compound & system & method & remark & log10 of the reactive sticking coefficient at 300 °C, neglecting site blocking by the layer \\
\hline
the reaction CH3OH* → CH3O* + H* on Ru(0001) precovered with 1.3 hfac per nm² & 1.59 nm² cell, hfac: hexafluoroacetylacetonate & harmonic transition-state theory on RPBE//rev-vdW-DF2 & the barrier may be too high, as the path starts above the reactants' lowest state; any barrier to entering the layer is left out & -8.2 \\